Simulation summary

| crystal | space group | case | method | remark | result |
|---|---|---|---|---|---|
| ZrAu | P4/mmm | substitutional Pt impurity at the Au site, 1 in 16 | HISS | - | D(E) averaged from about 0.4 eV below to about 0.4 eV above E<sub>F</sub> 0.817 states/eV per atom |
| Y<sub>6</sub>P<sub>3</sub>TeSe<sub>2</sub> | P-1 | substitutional Br impurity at the Se site, 1 in 6 | PBEsol | - | D(E) averaged from about 0.4 eV below to about 0.4 eV above E<sub>F</sub> 0.336 states/eV per atom |
| Ag2Cu3Al8 | Cmmm | neutral Al vacancy (10-fold site), 26-atom cell | LDA | - | D(E) averaged from about 0.4 eV below to about 0.4 eV above E<sub>F</sub> 0.276 states/eV per atom |
| LaY5Al4 | P4/mmm | - | HSE06 | - | D(E) averaged from about 0.4 eV below to about 0.4 eV above E<sub>F</sub> 0.540 states/eV per atom |
| Zr3N2 | C2/m | Hf substituting for Zr (site 1 of 2), 1 in 21 | HSE06 | - | D(E) averaged from about 0.4 eV below to about 0.4 eV above E<sub>F</sub> 0.327 states/eV per atom |
| HfPdIn | P31m | substitutional Sn impurity at the In site, 1 in 9 | r2SCAN | - | D(E) averaged from about 0.4 eV below to about 0.4 eV above E<sub>F</sub> 0.447 states/eV per atom |
| Ba<sub>2</sub>AuGa<sub>3</sub>Ge<sub>4</sub> | P-4m2 | neutral Ga vacancy (5-fold site), 40-atom cell | HSE06 | - | D(E) averaged from about 0.4 eV below to about 0.4 eV above E<sub>F</sub> 0.291 states/eV per atom |
| Fe<sub>6</sub>Ga<sub>2</sub>Al | C2/m | - | PBEsol | - | D(E) averaged from about 0.4 eV below to about 0.4 eV above E<sub>F</sub> 0.698 states/eV per atom; spin polarisation of the electronic states near the Fermi level -25.80 %; largest single-site spin moment (m<sub>max</sub>) 2.297 Bohr magnetons |
| NaPt<sub>3</sub>O<sub>4</sub> | Pm-3n | substitutional P impurity at the O site, 1 in 16 | HSE06 | - | D(E) averaged from about 0.4 eV below to about 0.4 eV above E<sub>F</sub> 0.168 states/eV per atom |
| TaSn3S4Se4 | P2/m | neutral S vacancy (next to 3 Sn), 24-atom cell | HISS | - | D(E) averaged from about 0.4 eV below to about 0.4 eV above E<sub>F</sub> 0.213 states/eV per atom |
| MnAl<sub>6</sub> | Cmcm | substitutional In impurity at the Al site (site 1 of 3), 1 in 24 | HSE12s | - | D(E) averaged from about 0.4 eV below to about 0.4 eV above E<sub>F</sub> 0.232 states/eV per atom |
| Ag<sub>8</sub>In<sub>3</sub> | C2/m | - | r2SCAN | - | D(E) averaged from about 0.4 eV below to about 0.4 eV above E<sub>F</sub> 0.266 states/eV per atom |
| PdCu8 | I4/mmm | - | PBEsol | - | D(E) averaged from about 0.4 eV below to about 0.4 eV above E<sub>F</sub> 0.299 states/eV per atom |
| MoAl<sub>5</sub> | P6<sub>3</sub>22 | substitutional Be impurity at the Al site (site 1 of 3), 1 in 40 | HSE06 | - | D(E) averaged from about 0.4 eV below to about 0.4 eV above E<sub>F</sub> 0.147 states/eV per atom |
| CoPt2Ni | Cm | Au substituting for Ni (site 3 of 3), 1 in 12 | PBEsol | doubtful: it relaxed to a cell whose proportions differ from the given one's by over 8% | D(E) averaged from about 0.4 eV below to about 0.4 eV above E<sub>F</sub> 1.261 states/eV per atom; spin polarisation of the electronic states near the Fermi level -45.32 %; total spin moment per cell 38.74 Bohr magnetons; largest single-site spin moment (m<sub>max</sub>) 1.947 Bohr magnetons |
| Ni2Sn2Sb | P-1 | Bi substituting for Sb, 1 in 6 | LDA | - | D(E) averaged from about 0.4 eV below to about 0.4 eV above E<sub>F</sub> 0.455 states/eV per atom |
| FeCoPdNi | P4mm | - | PBEsol | - | D(E) averaged from about 0.4 eV below to about 0.4 eV above E<sub>F</sub> 1.052 states/eV per atom; spin polarisation of the electronic states near the Fermi level -67.06 %; largest single-site spin moment (m<sub>max</sub>) 2.778 Bohr magnetons |
| In5As3Sb2 | C2/m | neutral Sb vacancy, 30-atom cell | MVS | doubtful: the run may have ended in a false, metastable or unconverged electronic or spin state | D(E) averaged from about 0.4 eV below to about 0.4 eV above E<sub>F</sub> 0.283 states/eV per atom |
| nickel monosilicide | Pmmn | substitutional Mo impurity at the Ni site, 1 in 16 | r²SCAN+rVV10 | - | D(E) averaged from about 0.4 eV below to about 0.4 eV above E<sub>F</sub> 0.238 states/eV per atom |
| La<sub>6</sub>Ge<sub>3</sub>I<sub>5</sub> | P-1 | substitutional Te impurity at the I site (site 2 of 3), 1 in 10 | r²SCAN+D3(BJ)-ATM | - | D(E) averaged from about 0.4 eV below to about 0.4 eV above E<sub>F</sub> 0.195 states/eV per atom |
| MgMnRh<sub>2</sub> | P4/mmm | substitutional Fe impurity at the Mn site, 1 in 8 | r2SCAN | - | D(E) averaged from about 0.4 eV below to about 0.4 eV above E<sub>F</sub> 0.631 states/eV per atom; spin polarisation of the electronic states near the Fermi level -4.16 %; total spin moment per cell 0.841 Bohr magnetons; largest single-site spin moment (m<sub>max</sub>) 3.968 Bohr magnetons |
| Fe2Ni7 | P-31m | neutral Ni vacancy (next to 6 Fe and 6 Ni), 27-atom cell | HSE06 | - | D(E) averaged from about 0.4 eV below to about 0.4 eV above E<sub>F</sub> 0.259 states/eV per atom; spin polarisation of the electronic states near the Fermi level -32.79 %; total spin moment per cell 35.76 Bohr magnetons; largest single-site spin moment (m<sub>max</sub>) 3.319 Bohr magnetons |
| Ba<sub>2</sub>Ag<sub>3</sub>GaAl<sub>4</sub> | P-4m2 | substitutional Mg impurity at the Ag site (4-fold site), 8.33% Mg | BEEF-vdW | - | D(E) averaged from about 0.4 eV below to about 0.4 eV above E<sub>F</sub> 0.578 states/eV per atom |
| Nb<sub>6</sub>Zr<sub>2</sub>VCr<sub>3</sub> | Cmmm | - | PBEsol | - | D(E) averaged from about 0.4 eV below to about 0.4 eV above E<sub>F</sub> 1.236 states/eV per atom; Hill shear modulus 25.78 GPa; modulus of elasticity (Hill average) 73.53 GPa; highest Gamma-point phonon wavenumber of the calculated cell 262.4 cm⁻¹; ΔE<sub>mix</sub> vs. P4/mmm Nb<sub>2</sub>VCr and P4/mmm Nb<sub>2</sub>ZrCr 37.30 meV atom⁻¹; Poisson's ratio (Hill) 0.426 |
| neptunium monophosphide | Fm-3m | substitutional Se impurity at the P site, 6.25% Se | r2SCAN | doubtful: the cells may be in different spin or electronic states, so their differences needn't come from the stated change | D(E) averaged from about 0.4 eV below to about 0.4 eV above E<sub>F</sub> 0.865 states/eV per atom; spin polarisation of the electronic states near the Fermi level 73.77 %; total spin moment per cell 62.07 Bohr magnetons; largest single-site spin moment (m<sub>max</sub>) 3.562 Bohr magnetons |
| Sc<sub>6</sub>PtSn<sub>2</sub> | P31m | substitutional Cd impurity at the Sn site, 1 in 12 | HSE06 | - | D(E) averaged from about 0.4 eV below to about 0.4 eV above E<sub>F</sub> 0.783 states/eV per atom |
| paramelaconite (Cu<sub>4</sub>O<sub>3</sub>) | - | substitutional C impurity at the O site (site 1 of 2), 1 in 12 | EV93 | - | D(E) averaged from about 0.4 eV below to about 0.4 eV above E<sub>F</sub> 0.265 states/eV per atom; spin polarisation of the electronic states near the Fermi level 0.56 %; total spin moment per cell 3.436 Bohr magnetons; largest single-site spin moment (m<sub>max</sub>) 0.472 Bohr magnetons |
| Zr3Zn4Se | I4/mcm | P substituting for Se, 1 in 4 | HSE06 | - | D(E) averaged from about 0.4 eV below to about 0.4 eV above E<sub>F</sub> 0.402 states/eV per atom |
| Sc<sub>3</sub>Cu<sub>2</sub>Ga<sub>9</sub> | Immm | - | LDA | - | D(E) averaged from about 0.4 eV below to about 0.4 eV above E<sub>F</sub> 0.353 states/eV per atom |
| Pt7Al | Fm-3m | neutral Al vacancy, 32-atom cell | r2SCAN | - | D(E) averaged from about 0.4 eV below to about 0.4 eV above E<sub>F</sub> 0.972 states/eV per atom |
| ZrMoSeTe<sub>3</sub> | P3m1 | neutral Te vacancy (site 3 of 3), 24-atom cell | optB86b-vdW | doubtful: the average over energy may be far from the value at the Fermi level itself, and can even change the other way | D(E) averaged from about 0.4 eV below to about 0.4 eV above E<sub>F</sub> 0.320 states/eV per atom |
| Cu<sub>2</sub>C<sub>3</sub>S<sub>3</sub> | P-1 | substitutional Zn impurity at the Cu site (site 3 of 3), 1 in 8 | r2SCAN | doubtful: the average over energy may be far from the value at the Fermi level itself, and can even change the other way | D(E) averaged from about 0.4 eV below to about 0.4 eV above E<sub>F</sub> 0.152 states/eV per atom |